First-principles data

* MgZnSe2 (space group P3m1), (11-20) surface, 6.2 Å film: DFT (PBE) avg. NN distance rNN 2.463 Å, vertical distance between the film's topmost and bottommost nuclei 4.513 Å, minimum atomic pair distance r_min 2.396 Å
* SbGaSe2Te (space group Cm), two-dimensional (2D) nanosheet, 1-layer: PBE+D3(BJ) avg. NN distance rNN 2.544 Å, out-of-plane distance between the outermost atoms 7.827 Å, lattice parameter a 4.065 Å, lattice constant b 6.626 Å
* (110) In2PAs surface (space group I-42d), 6.3 Å thick layer: DFT (LDA) (remark: doubtful: it includes the strain energy of another functional's geometry) surface formation energy 0.78 J m-2
* (11-20) Zr3NbC4 surface (space group R-3m), 4.9 Å thick layer: DFT (PBE) E_vac − EF 3.54 eV
* Sr2HfTiO6 (space group P4/mbm): DFT (PBEsol) highest Γ-point phonon frequency of the simulation cell 837.2 cm^-1
* TaSiC2 (space group P6_3mc), neutral Si vacancy (V_Si), simulation box of 32 atoms: DFT (LDA) mean density of states in a window of roughly ±0.4 eV centred on EF 0.353 states/eV per atom
* (110) rocksalt titanium(IV) carbide surface (space group Fm-3m), 19.9 Å thick layer: DFT (PBEsol) E_vac − EF 4.00 eV; vs measured: work function 3.7 eV ((110) face)
* (010) MgZnO2 surface (space group C2/m), 4.5 Å thick layer: hybrid DFT (HSE06) (remark: doubtful: the step to a band edge, which was taken from another method's bands, may not hold here) E_vac − E_VBM 5.19 eV
* (11-20) CoPd surface (space group R-3m), 6.7 Å thick layer: DFT (LDA) (remark: doubtful: it includes the strain energy of another functional's geometry) surface formation energy 2.40 J m-2
* Rb2CaZnF6 (space group P4/mmm), neutral F vacancy (V_F) (next to 1 Zn), simulation box of 30 atoms: DFT (PBEsol) total spin moment per cell 1 μB, largest local magnetic moment (spin contribution) 0.274 μB
* (10-10) CsZrBr3 surface (space group P6_3/mmc), 20.7 Å thick layer: DFT (PBEsol) E_vac − EF 2.67 eV
* SrPd5 (space group P6/mmm), neutral Pd vacancy (V_Pd) (6-fold site), 36-site supercell, μ_Pd at the Pd-rich limit: vdW-DF-cx (remark: doubtful: it includes the strain energy of another functional's geometry) E_f 0.81 eV
* (0001) Al2Cu surface (space group P-3m1), 12.4 Å thick layer: DFT (PBEsol) mean density of states in a window of roughly ±0.2 eV centred on EF 0.426 states/eV per atom
* CdZnSSe (space group P3m1), neutral S-on-Se antisite, under +1% of biaxial strain in the (0001) plane (on the ordered crystal's own axes), 36-atom cell, from the pure elements: DFT (PBE) E_f -0.03 eV
* KZn4As3 (space group P4/mmm), neutral Zn antisite on the As site (Zn_As) (8-fold site), 32-atom cell, μi = μi(pure element): PET-OMAD-S (machine-learned potential) E_f 1.12 eV
* HfTiSi2Te8, two-dimensional (2D) nanosheet: PET-MAD-S 1.6+D3(BJ) (machine-learned potential) formation enthalpy -0.37 eV/atom
* K2NaNb3O9 (space group P3m1), neutral Cu interstitial (Cu_i), 30-atom cell, μi = μi(pure element): MACE-MPA-0+D3(BJ) (machine-learned potential) E_f 2.44 eV
* Li3AgF4 (space group Im-3m): revPBE+D3(BJ) computed band-gap energy 1.89 eV
* (110) HfTiGe2Si2 surface (space group F222), 4.3 Å thick layer: DFT (PBEsol) E_vac − EF 4.17 eV
* (100) zirconium oxide surface (space group Pca2_1), 13.1 Å thick layer: DFT (PBE) (remark: doubtful: the cells may differ in a second way, such as a distortion that only some of them made, so their differences needn't come from the stated change) E_vac − E_VBM 7.24 eV
* W2Se3S (space group Cm), two-dimensional (2D) nanosheet, 2 monolayers: PBE+D3(BJ) (remark: doubtful) E_vac − E_VBM 5.29 eV
* TiCrP (space group P-62m), As substituting for P (6-fold site), 16.7% As: DFT (LDA) mean density of states in a window of roughly ±0.4 eV centred on EF 0.600 states/eV per atom
* lithium metagallate (space group Pna2_1): MACE-MPA-0 (machine-learned potential) formation enthalpy -2.17 eV/atom
* Bi3Sb3SeS2Te6 (space group Cm): revPBE+D3(BJ) (remark: doubtful: it includes the strain energy of another functional's geometry) BiSbSeTe2–BiSbSTe2 mixing energy (R3m endmembers as reference) 2.788 meV per atom
* Li4Cu2AgAl (space group R-3m), (11-20) surface, 10.6 Å film: DFT (PBEsol) surface formation energy 0.79 J m-2
* Zn2SSe (space group R3m): GLLB-SC computed largest spacing between adjacent energy levels near the Fermi level 2.691 eV, computed gap between the highest occupied and lowest unoccupied levels 2.691 eV
* LaSiGeTaO8 (space group I-4m2), (100) surface, 6.9 Å film: DFT (r2SCAN) E_vac − E_VBM 7.35 eV
* MoSeTe (space group Cm), two-dimensional (2D) nanosheet, 2 monolayers: PBE+D3(BJ) computed minimum direct band gap 0.924 eV
* Ga8Se5TeS2, two-dimensional (2D) nanosheet: MACE-MPA-0 (machine-learned potential) ΔE_mix vs. isostructural 2D Ga8Se5S3 and 2D Ga8Se5Te3 2.295 meV per atom
* Ir2P (space group Fm-3m), (111) surface, 16.1 Å film: DFT (r2SCAN) E_vac − EF 5.05 eV
* AlB2P2Sb (space group P3m1), (11-20) surface, 5.4 Å film: rSCAN (remark: doubtful: it includes the strain energy of another functional's geometry) surface formation energy 0.99 J m-2
* Sb4SeS3I4 (space group Pm): DFT (PBEsol) (remark: doubtful: the cell and its end members may not have kept one structure) SbSI–SbSeI mixing energy (P21/m endmembers as reference) 0.961 meV per atom